First-principles data

Compound & Symmetry & Case & Functional & Remark & Result \\
\hline
diamond (C) & - & interstitial Pd & DD-RSH-CAM & a lower state may be missing; not converged with the cell's size; less sure for a partly filled d or f shell; this method missed its lab check & transition level ε(+2/+1) measured from the VBM 0.61 eV; transition level ε(+2/+1) measured down from the CBM 4.94 eV; transition level ε(+1/0) measured from the VBM 1.34 eV; transition level ε(+1/0) measured down from the CBM 4.22 eV; transition level ε(0/-1) measured from the VBM 3.36 eV; transition level ε(0/-1) measured down from the CBM 2.19 eV \\
a-SiO2 slab with 4.1 surface OH per nm² & - & (tert-butyl)(dimethylamino)dimethylsilane adsorbed, 1.45 nm² periodic slab model & r2SCAN+rVV10 & not checked against measurements; one patch of a glass that a learned potential made; the slab has a lower form & energy change on adsorption of the intact molecule (negative if bound) -1.06 eV \\
amorphous ternary oxide containing indium and gallium in a mole ratio of 1 to 1 & - & In atom (neighbours O at 2.12, 2.13, 2.15, 2.22 and 2.26 Å; H at 1.83 Å; nearest metal Ga at 3.06 Å; 1.83 Å from the defect) at interstitial H (charge -1; as H on metal; nearest metals In at 1.8 Å, Ga at 2.3 Å, Ga at 2.9 Å, In at 3.0 Å and Ga at 3.2 Å) & r²SCAN & such values missed their lab check, which had only other elements; a learned potential made the glass; usually not the lowest form at this charge & C_Q(¹¹⁵In) -174 MHz; quadrupolar asymmetry parameter ηQ 0.41 \\
reaction SF5Cl(g) + e⁻ → SF4Cl⁺(g) + F⁻(g) + e⁻ & - & - & PBE0-D3(BJ)//ωB97X-D3(BJ) & not checked against measurements & thermodynamic threshold energy at 0 K 9.92 eV \\
one Ir atom on free-standing pristine monolayer 1T-HfSe2 & - & where it lands & r2SCAN+rVV10 & this method missed its lab check & out-of-plane distance from the centre plane of the sheet 1.84 Å \\
4-atom W cluster on the bare α-MoO3(010) surface & - & most stable 3D or vertical isomer & r2SCAN+rVV10 & an atom lies within the surface & minimum W–W distance within the cluster 2.51 Å; nearest-neighbour distance to surface O 1.83 Å; cluster charge by Bader (QTAIM) partitioning 5.73 e; sum of the Hirshfeld spin moments of the cluster atoms 0.2 μ_B; cluster–support adhesion energy, E_adh (gas-phase cluster fixed in the adsorbed geometry as reference, positive for binding) 17.14 eV \\
NiAl (110) surface, bare before adsorption, with 8.7 × 10¹⁴ F atoms/cm² adsorbed & - & in-plane supercell area: 0.92 nm2 & r2SCAN+rVV10 & a rebuilt layer, which a real surface needn't reach; from a provisional projection & mean ICOHP in the unmodified structure for the back bonds to Ni that remain intact when surface Al binds 2 added F and is lifted -1.42 eV; mean ICOHP after surface treatment for the intact aluminum–nickel back bonds of a lifted surface Al attached to 2 added F -2.43 eV \\
amorphous In-Ga-Zn oxide (In:Ga:Zn = 1:1:4) & - & Zn atom (bonded to 4 O; 3.07 Å from the defect) at interstitial H (charge -1; as H on metal; nearest metals Ga at 1.5 Å, In at 2.3 Å, Zn at 2.5 Å, Zn at 2.5 Å and Zn at 3.1 Å) & HSE06 on r2SCAN geometries & such values missed their lab check; a learned potential made the glass; usually not the lowest form at this charge; includes a lasting rearrangement of the glass & QCC C_Q for Zn-67 -25.6 MHz \\
silicon (001) (clean, 2x1 reconstruction) & - & band of the wag of H bonded to two Si (mixed with the rock of SiH2 bonded to Ge and Si; wag of SiH2 bonded to Si; one mode per cell) at the reacting site after the step Si2H6(g) → Si2H5* + H* (at the two atoms of one dimer (bare Si and bare Ge)), slab model with a cell area of 2.4 nm² & r2SCAN+rVV10 & the product may have lower forms & vibrational frequency in the harmonic approximation 481 cm⁻¹; harmonic frequency with H replaced by D 366 cm⁻¹ \\
wurtzite AlN with Li on 16.7% of the cation sites and Ta on 16.7% of the cation sites & - & stress-free, one quasi-random Al32Li8Ta8N48 cell & r2SCAN+rVV10 & - & average Bader charge of Al 2.50 e; average Bader charge of Li 0.87 e; average Bader charge of Ta 2.54 e; average Bader charge of N -2.23 e \\
HfCl4 adsorbed on fluorinated anatase TiO2(001), with 4.7 terminal F per nm² & - & coverage 0.78 per nm², intact & rev-vdW-DF2//r2SCAN+rVV10 & not checked against measurements; the real surface's reconstruction is left out & adsorption energy, defined as E(adsorbate/surface) − E(surface) − E(free adsorbate) -1.40 eV \\
SiH2(NEt2)2 adsorbed on hydroxylated monoclinic ZrO2(-111), with 4.5 bridging OH per nm² & - & coverage 0.75 per nm², intact & r2SCAN+rVV10 & a bond of the surface opens & net Bader charge of the adsorbate 0.22 e; vacuum level shift upon adsorption -0.26 eV \\
CH3C(CH2)CH3 adsorbed on the Al-terminated θ-CuAl2(001) surface & - & - & rev-vdW-DF2 & this method missed its lab check on binding energies & harmonic free energy of adsorption at 10 Pa and 200 °C 0.33 eV; harmonic free energy of adsorption at 10 Pa and 300 °C 0.60 eV; harmonic free energy of adsorption at 10 Pa and 400 °C 0.87 eV \\
freestanding (110)-oriented monoclinic HfO2 (P21/c) thin film with a thickness of 16 cation layers & - & clean surface & one-shot HSE06 on r2SCAN+rVV10 orbitals and geometries & not checked against measurements & surface energy (mean of both faces) 1.5 J/m2; relative energy with the bulk monoclinic (P21/c) phase set to zero 224.2 meV per cation \\
amorphous In-Ga-Zn-O (In:Ga:Zn = 1:3:6) & - & Zn atom (with a share of the trapped electrons; neighbours O at 1.90, 2.06 and 2.10 Å; nearest metal In at 2.58 Å; 5.87 Å from the defect) at an O vacancy holding one H (charge -1; as H on metal; the missing O was bonded to 1 In, 1 Ga and 1 Zn; nearest metals Ga at 2.1 Å, Zn at 2.3 Å, Zn at 3.1 Å, In at 3.4 Å and Zn at 3.5 Å) & HSE06 on r2SCAN geometries & such values missed their lab check; a learned potential made the glass; it may ionize in a larger cell; metals trap two of the electrons, and in HSE06 such forms are almost never as stable as charge +1; the sign means little, as η is near 1 & QCC C_Q for Zn-67 -18.0 MHz; quadrupolar asymmetry parameter ηQ 0.78 \\
pristine Ru(0001) & - & tricarbonyl(trimethylenemethane)ruthenium adsorbed on a full inhibitor layer of benzaldehyde (bound by benzaldehyde → C7H5O* + ½ H2; 2.5 per nm²), 1.57 nm² periodic slab model & transition-state theory on optB88-vdW//r2SCAN+rVV10 & not checked against measurements; with estimated vibrations & Ea(molecular desorption, 250 °C) in the Arrhenius rate law 0.74 eV; log10 of the rate coefficient for molecular desorption in s⁻¹ at 150 °C 8.7; log10 of the rate coefficient for molecular desorption in s⁻¹ at 250 °C 10.4; log10 of the rate coefficient for molecular desorption in s⁻¹ at 350 °C 11.5 \\
otherwise H-terminated 4H-SiC(000-1) with bilayer steps & - & reaction GeH4(g) → GeH3* + H* (dissociative adsorption) at two neighbouring atoms of a step's edge (bare Si and bare Si), 2.62 nm² simulation cell & HSE06-D3(BJ)//r2SCAN+rVV10 & r2SCAN+rVV10 missed its lab check on barriers; a barrierless path may exist; a spin crossing wasn't calculated; a structure isn't fully relaxed; its electronic state is in doubt & ΔE‡ (from the adsorbed state) 0.01 eV; transition-state energy relative to the separated reactants -0.35 eV; overall energy barrier (largest rise from any state to a later one) 0.01 eV \\
van der Waals stack of 5 WSe2 sheets in the order AbA, CaC, AcA, CbC, BcB & - & stacking listed bottom to top, anions in uppercase & r2SCAN+rVV10 & - & lattice const. (fixed to the 1L value) 3.303 Å \\
surface step [AlH(Me-amd)]_ads → [AlH]_ads + [Me-amd]_ads on the Al/Rh-terminated (110) facet of RhAl & - & Me-amd: N,N'-dimethylacetamidinate & RPBE//rev-vdW-DF2 & a much lower path may exist; DFT didn't follow the whole path & forward activation barrier from the adsorbed reactant 2.73 eV \\
p(2×2) asymmetric-dimer phase of clean Si0.5Ge0.5(100) & - & surface Ge atom (bonded to 2 Si and Ge; level with the surface's top heavy atom; one of 2 alike) & r2SCAN+rVV10 & one random arrangement of the alloy & minimum Ge–Si bond length 2.45 Å; max. Ge-Si bond distance 2.50 Å; Ge–Ge bond length 2.52 Å \\
pristine NiSi(010) in the Pnma setting with b as the smallest lattice parameter & - & surface Si atom (bonded to 4 Ni and Si, and to Cl and Mo of the adsorbate; 0.1 Å above the adsorbate-free surface's top heavy atom) beside intact adsorbed MoO2Cl2, areal coverage of 0.89 per square nanometer & r2SCAN+rVV10 & the thin slab distorts; the surface is metastable, as it has a lower form & minimum Si–Ni bond length 2.38 Å; max. Si-Ni bond distance 2.55 Å; Si–Si bond length 2.52 Å; substrate–adsorbate bond distance d(Si–Cl) 2.17 Å; substrate–adsorbate bond distance d(Si–Mo) 2.56 Å \\
the first transition state in the aqueous cleavage of the Si-Si bond of SiH2(OH)-Si(SiH3)2GeH3 (a cluster model of SiGe) by water & - & 3 further explicit waters, in pure water, direct path with no adduct; at this point: Si-O forms, Si-Si breaks and H transfer & ωB97M-V/SMD//B3LYP-D4 & - & Wiberg bond index (WBI) for the Si-Si bond to the departing group 0.54; intrinsic atomic orbital partial charge on the central silicon atom 1.15 e; intrinsic atomic orbital (IAO) charge of the departing silicon -0.34 e; Wiberg index for the partially formed Si-O bond 0.53 \\
AlH2(iPr-amd) adsorbed on Al/Co-terminated CoAl(110) & - & iPr-amd: N,N'-diisopropylacetamidinate & rev-vdW-DF2 & - & longest carbon-nitrogen bond length in the adsorbate 1.46 Å; internal Al-H bond length of the adsorbate 1.94 Å \\
hexagonal HfCo3B2 & P6/mmm & relaxed using the r2SCAN functional & HSE06 + Boltzmann transport with a constant mean free path & the same calculation in r2SCAN missed its lab check; the lattice has imaginary phonons at 295 K in one or more functionals; so anisotropic that a polycrystal's value can lie far from the mean & apparent carrier concentration from the magnitude of the mean Hall coefficient at 295 K 7.53 ×10²² cm⁻³; Hall mobility per nm of mean free path at 295 K 0.656 cm²/Vs \\